DFT results

MACE-MPA-0 (machine-learned potential) gives MnNi<sub>2</sub>Li (Fm-3m) a bulk modulus of 107 GPa.
PET-OMAD-S (machine-learned potential) gives Ag<sub>2</sub>HgSiSe<sub>4</sub> (Pmn2<sub>1</sub>) a Hill shear modulus of 14.00 GPa, a Young's modulus (Voigt–Reuss–Hill average) of 38.54 GPa, a ν<sub>VRH</sub> of 0.376, a polycrystalline longitudinal elastic wave velocity v<sub>l</sub> of 3.346 km/s, a polycrystalline transverse sound velocity of 1.490 km/s and a θ<sub>D</sub> from the mean sound velocity of 171.1 K.
DFT (r2SCAN) gives W<sub>6</sub>SnPb (Pm-3) a ΔE<sub>f</sub> of 0.61 eV atom⁻¹.
DFT (PBEsol) predicts that La9Co2NiBi3 (P-3m1) (+2.4% uniaxial strain along [1-100]) has an atomic volume of 29.5 A^3/atom.
OFR2 predicts that In<sub>4</sub>SeS (R-3m) (at 2 GPa) has an electronic density of states near the Fermi level (within about 0.4 eV) of 0.341 states/eV per atom.
hybrid DFT (HSE06) gives RbNa<sub>2</sub>Bi (Cmcm) (remark: doubtful: it includes the strain energy of another functional's geometry) an energy difference ΔE with respect to the Fm-3m phase of 13.13 meV/atom.
MACE-MPA-0 (machine-learned potential) gives CuIrSnSe<sub>4</sub> (Imma) a Hill shear modulus of 27.06 GPa, a Young's modulus (Voigt–Reuss–Hill average) of 71.44 GPa, a ν<sub>VRH</sub> of 0.320, a polycrystalline longitudinal elastic wave velocity v<sub>l</sub> of 3.723 km/s, a polycrystalline transverse sound velocity of 1.915 km/s and a θ<sub>D</sub> from the mean sound velocity of 227.2 K.
DFT (PBEsol) gives BeZnTe<sub>2</sub> (Cm) an energy per atom referenced to the Pna21 atomic arrangement of 22.75 meV/atom.
DFT (r2SCAN) gives Ta<sub>6</sub>PdSn (P3) (remark: doubtful: the average over energy may be far from the value at the Fermi level itself, and can even change the other way) an electronic density of states near the Fermi level (within about 0.4 eV) of 0.951 states/eV per atom.
SevenNet-l3i5+D3(BJ) (machine-learned potential) gives C<sub>2</sub>H<sub>2</sub>Cl<sub>4</sub> (P2<sub>1</sub>/c) (at 1.5 GPa) a frequency of the lowest Γ-point optical mode (negative values denote imaginary frequencies) of 11.38 cm⁻¹.
DFT-LDA gives AgTiSnS<sub>4</sub> (Imma) (-2% uniaxial strain along [001]) a computed electronic band gap of 0.00 eV.
WC gives lutetium polonide (P6<sub>3</sub>/mmc) a ΔE<sub>f</sub> of -0.70 eV atom⁻¹.